With PBE, we obtain for CHfN2Ti2 (space group P3m1) (+3% uniaxial strain along [0001]) an average lateral strain of -0.699 %.
With PBEsol, we obtain for GaIn2Sb3 (space group P3m1) (-2% uniaxial strain along [0001]) an average lateral strain of 0.518 %.
Calculations on HfO2 (space group P42/nmc) (+1% uniaxial strain along [001]) with PBE yield an average lateral strain of -0.092 %.
With PBEsol, we obtain for CaP2Zn2 (space group P-3m1) (-1% uniaxial strain along [0001]) an average lateral strain of 0.183 %.